First-principles data

We ran DFT-r2SCAN on the (100) surface of Ga3NAsSb in Imm2 (11.2 Å film) and found that its ionization energy is 4.61 eV.

We ran DFT-PBEsol on a (10-11)-oriented slab of Ti2Ta (about 9 Å thick, with Sc for the outermost Ti) and found that its work function is 3.68 eV.